Simulation summary

ZB gallium arsenide, boron hopping between interstitial positions, path: the lowest for long-range travel, charge +1 by PBEsol (remark: a rival form or path lies close; the same calculation in r2SCAN missed its lab check) -> migration volume ΔV_m = ∂E_m/∂P 1.5 Å^3, dE_m/dε for in-plane biaxial strain, (001) plane (ε > 0 in tension, min. over orientations) -44 meV/%, strain derivative of the migration barrier for biaxial strain in the (001) plane (tensile positive), maximum over orientations 67 meV/%, (∂E_m/∂ε)_min over orientations, uniaxial stress along [110], tension positive -60 meV/%, upper limit over orientations of the slope of hopping barrier versus tensile strain, uniaxial loading along [110] 46 meV/%
monoclinic zirconium dioxide, chromium hopping between interstitial positions, path: the lowest for long-range travel along one line, charge +3 by HSE06 (remark: a rival form or path lies close; not checked against measurements) -> migration volume ΔV_m = ∂E_m/∂P 4.4 Å^3
bixbyite indium(III) oxide (Ia3̄, no. 206), germanium hopping between interstitial positions, path: the lowest for long-range travel, charge +2 by r2SCAN (remark: a rival form or path lies close; not checked against measurements) -> migration volume ΔV_m = ∂E_m/∂P 3.6 Å^3, dE_m/dε for in-plane biaxial strain, (001) plane (ε > 0 in tension, min. over orientations) -82 meV/%, strain derivative of the migration barrier for biaxial strain in the (001) plane (tensile positive), maximum over orientations 47 meV/%, (∂E_m/∂ε)_min over orientations, uniaxial stress along [110], tension positive -103 meV/%, upper limit over orientations of the slope of hopping barrier versus tensile strain, uniaxial loading along [110] 49 meV/%
wurtzite AlN (P63mc), Sc migration by the vacancy mechanism, path: the lowest for long-range travel within one plane, on Al's site, paired with a vacancy of Al, charge -3 by HSE06 (remark: a rival form or path lies close; not checked against measurements) -> migration volume ΔV_m = ∂E_m/∂P -0.8 Å^3, rate of change of the diffusion barrier with equibiaxial tensile strain in the (001) plane 184 meV/%, (∂E_m/∂ε)_min over orientations, uniaxial stress along [100], tension positive 6 meV/%, upper limit over orientations of the slope of hopping barrier versus tensile strain, uniaxial loading along [100] 169 meV/%
face-centered cubic iridium, hydrogen hopping between interstitial positions, path: the lowest for long-range travel by RPBE (remark: the same calculation in PBEsol missed its lab check) -> migration volume ΔV_m = ∂E_m/∂P 1.2 Å^3, dE_m/dε for in-plane biaxial strain, (111) plane (ε > 0 in tension, min. over orientations) -88 meV/%, strain derivative of the migration barrier for biaxial strain in the (111) plane (tensile positive), maximum over orientations -22 meV/%, strain sensitivity of the diffusion (migration) barrier, ∂E_m/∂ε, uniaxial stress along [100], tension positive -11 meV/%
4H-silicon carbide (P6₃mc, no. 186), tantalum hopping between interstitial positions, path: the lowest for long-range travel within one plane, charge 0 by r2SCAN (remark: a rival form or path lies close; not checked against measurements) -> migration volume ΔV_m = ∂E_m/∂P 3.8 Å^3
hexagonal close-packed ruthenium, diffusion of the Ni_Ru-V_Ru complex, path: the lowest for long-range travel by RPBE (remark: a rival form or path lies close; the same calculation in PBEsol missed its lab check) -> migration volume ΔV_m = ∂E_m/∂P 1.9 Å^3, rate of change of the diffusion barrier with equibiaxial tensile strain in the (001) plane -42 meV/%, (∂E_m/∂ε)_min over orientations, uniaxial stress along [100], tension positive -38 meV/%, upper limit over orientations of the slope of hopping barrier versus tensile strain, uniaxial loading along [100] 27 meV/%
β-gallium(III) oxide (C2/m, no. 12), diffusion of the Zn_Ga-V_Ga complex, path: the lowest for long-range travel along one line, charge -4 by HSE06 (remark: the pair may not be bound; a rival form or path lies close; not checked against measurements) -> migration volume ΔV_m = ∂E_m/∂P 1.8 Å^3, rate of change of the diffusion barrier with equibiaxial tensile strain in the (001) plane 29 meV/%, strain sensitivity of the diffusion (migration) barrier, ∂E_m/∂ε, uniaxial stress along [100], tension positive 97 meV/%